First-principles data

1. Mo2O2BrCl5 [P21]: r2SCAN+U+rVV10 density 3.47 g/cm³, decomposition energy ΔE$_d$ (compound minus competing phases) 23 meV/atom